DFT results

Compound	Symmetry	Method	Modulus of elasticity in shear [GPa]	Young's modulus E [GPa]
Sr4Zn3Si5	P-6m2	DFT-r2SCAN	38	93